DFT results

Q: What does MACE-MPA-0 (machine-learned potential) give for Y2HfP3 (I4/mmm, tetragonal)?
A: The V/N is 20.9 Å3/atom.